First-principles data

When the gallium–vacancy complex (Ga_Al–V_Al) in corundum (Al2O3) (charge -2, spin 1/2, about C1 symmetry, nucleus: Al with 6 O at 1.90 to 1.94 Å, part of the defect, 3.79 Å from the atom with the most spin) is calculated with HSE06 (remark: the isotropic part lacks core polarization), the smallest-magnitude principal component of A(²⁷Al) is 0.36 MHz, the intermediate-magnitude principal value of the ²⁷Al hyperfine tensor is -0.65 MHz and the largest-magnitude principal component of A(²⁷Al) is -0.66 MHz.
When the lithium–scandium complex (Li_Al–Sc_Al) in w-AlN (charge +1, spin 3/2, about Cs symmetry, nucleus: Al with 4 N at 1.85 to 1.91 Å, 1.91 Å from the atom with the most spin, mean of 2 alike) is calculated with HSE06 (remark: the isotropic part lacks core polarization), the smallest-magnitude principal component of A(²⁷Al) is -7.93 MHz, the intermediate-magnitude principal value of the ²⁷Al hyperfine tensor is -9.14 MHz and the largest-magnitude principal component of A(²⁷Al) is -9.33 MHz.